DFT results

B3LYP gives Be₂ZnCdSe₄ (Pm, No. 6) (remark: doubtful: it includes the strain energy of another functional's geometry) an energy of mixing from BeZnSe2 and BeCdSe2 in the Pmn21 structure of 6.678 meV/atom.